First-principles data

| formula | space group | case | method | result |
|---|---|---|---|---|
| Ag2ZnSnS4 | I-42m | Ta substituting for Sn, 1 in 4 | r2SCAN meta-GGA | a 5.503 angstrom; c-axis length 12.04 angstrom; average bond length at the dopant site (4 nearest neighbors) 2.327 angstrom; volumetric strain based on volume per atom -0.413 % |
| Au1 Ca2 Mg1 | P4/mmm | - | r²SCAN+SOC | average electron speed at the Fermi level 5.109 10⁵ m/s |